1. AgKSiF6 [F-43m, No. 216]: PBE electron effective mass m* 0.61 m0
2. SnGeTi2O8 [P3, No. 143], at 1.5 gigapascals: PBEsol electron effective mass m* 1.65 m0
3. BiAu2S3 [P2_1/c, No. 14]: PBE electron effective mass m* 1.19 m0
4. TiZrBa2O6 [P4/mmm, No. 123], ε_biax = -1.2% in the (001) plane: PBE electron effective mass m* 0.57 m0